Computed values

With GGA-PBE, we obtain for the point defect Co_Ni (next to 1 Ag, 3 Cu, 6 Ni and 4 Sn) in Ni4AgCuSn2 (space group R-3m, no. 166) (25% Co doping, in-plane biaxial strain of +1.6%, (0001) orientation (pseudocubic {111})) an electronic DOS in a window of about ±0.4 eV centered on the Fermi energy of 0.723 states/eV per atom, a spin polarization P close to the Fermi level of -23.16 %, a total spin moment ms of the cell of 1.081 Bohr magnetons and a largest local spin magnetic moment μ_spin of 0.884 Bohr magnetons.

Calculations on the (100) facet of Nb2W2Mo (space group C2/m, no. 12) (slab thickness = 19.4 Å) with SevenNet-l3i5 (machine-learned potential) yield a surface energy per unit area of 2.62 J/m².

Calculations on Nb2S3Se (space group P3m1) with PBE+D3(BJ) (remark: doubtful) yield an electronic DOS in a window of about ±0.4 eV centered on the Fermi energy of 0.685 states/eV per atom.

Calculations on MnCo (space group Pm-3m) with GGA-PBEsol yield a net magnetic moment μ of 2.00 μB per atom.